DFT results

## NaLiHfO<sub>3</sub> (C2/c)
r2SCAN meta-GGA results
remark: with a line 85% as strong at 337 cm⁻¹
frequency of the most intense Raman mode in the 120–400 cm⁻¹ range: 213 1/cm

## SnC<sub>2</sub>O<sub>4</sub> (C2/c)
r2SCAN+rVV10 results
remark: with a line 79% as strong at 139 cm⁻¹
frequency of the most intense Raman mode in the 120–400 cm⁻¹ range: 245 1/cm

## Sm<sub>3</sub>GaO<sub>6</sub> (Cmc2<sub>1</sub>)
r2SCAN meta-GGA results
remark: with a line 88% as strong at 336 cm⁻¹
frequency of the most intense Raman mode in the 120–400 cm⁻¹ range: 234 1/cm

## Ruddlesden–Popper Sr<sub>3</sub>Ti<sub>2</sub>O<sub>7</sub>, window: 120 400
DFT (PBEsol) results
frequency of the most intense Raman mode in the 120–400 cm⁻¹ range: 179 1/cm
scattering efficiency S of the strongest band at Raman shifts from 120 to 400 cm⁻¹: 107.6 10⁻⁹ per cm and steradian
differential Raman cross-section per unit volume summed over all non-LO lines between 120 and 400 cm⁻¹: 197.0 10⁻⁹ per cm and steradian
peak area of the strongest Raman mode in the 120–400 cm⁻¹ region normalized to the area of the entire spectrum: 17 %
frequency of the highest optical mode at q = 0 neglecting LO–TO splitting: 682 1/cm

## Ba<sub>3</sub>Lu<sub>2</sub>O<sub>6</sub> (I4/mmm), window: 120 400
DFT (PBEsol) results
frequency of the most intense Raman mode in the 120–400 cm⁻¹ range: 361 1/cm
scattering efficiency S of the strongest band at Raman shifts from 120 to 400 cm⁻¹: 138.5 10⁻⁹ per cm and steradian
differential Raman cross-section per unit volume summed over all non-LO lines between 120 and 400 cm⁻¹: 202.9 10⁻⁹ per cm and steradian
peak area of the strongest Raman mode in the 120–400 cm⁻¹ region normalized to the area of the entire spectrum: 26 %
frequency of the highest optical mode at q = 0 neglecting LO–TO splitting: 578 1/cm

## TlDyCl<sub>4</sub> (C2/c)
r2SCAN+rVV10 results
remark: with a line 70% as strong at 283 cm⁻¹
frequency of the most intense Raman mode in the 120–400 cm⁻¹ range: 134 1/cm